r2SCAN+rVV10 predicts that α-CuI$_{2}$O$_{6}$ has a maximum site-projected spin moment of 0.705 Bohr magnetons.